Calculated properties

Calculations on ZnGaGeN3 in P21 with r2SCAN yield a formation energy of -0.4 eV/atom.
Calculations on MoCoGa in F-43m with r²SCAN+rVV10 yield a volume of 14 Å³/atom.
With r²SCAN+U, we obtain for La2MnO4 in P4_2/ncm a largest atomic moment of 4.02 μB, a magnetisation of 0.00 T and a lead of parallel spins over the best other order of -63 meV per magnetic atom.
With r²SCAN+U, we obtain for the (001) surface plane of MgNiMnF6 in Pmn2_1 a surface energy of 0.8 J/m2.
With r2SCAN, we obtain for Zr8Re in P-6m2 a formation energy of 0.1 eV/atom.
With r2SCAN, we obtain for yttrium molybdate in R-3c a formation energy of -2.7 eV/atom.
Calculations on MgZr2S4 in Fd-3m with r2SCAN yield a width of the clear window above the lowest plasmon of 1.28 eV, a width of the hyperbolic range of photon energy of 0.00 eV, a chroma C* of 20, a lightness L* of 38, a redness a* of -3 and a yellowness b* of -19.
Calculations on Lu3Fe2Si3 in Cmcm with r2SCAN yield a formation energy of -0.6 eV/atom.
With an independent-particle absorption spectrum (r²SCAN+rVV10, shifted to HSE06's gap), we obtain for BaHfTe3 in Pnma (gap: HSE06, wavelength: 248, thickness: 500) a calculated height of the onset of absorption above the band gap of 0.00 eV, a refractive index at 248 nm of 2.68 and a birefringence at 248 nm of 0.345.
Calculations on Y2CF2 in P63mc with HSE06 yield a calculated band gap of 1.7 eV.
With r2SCAN, we obtain for ScZrCN in R3m a resistivity at 300 K of a square wire 8 nm wide in r2SCAN of 111.4 μΩ cm.
Calculations on Rb2Sn2S3 in I213 with r²SCAN+rVV10 yield a density of 3.41 g/cm³, an energy above competing phases of 60 meV/atom and a cohesive energy of 3.45 eV/atom.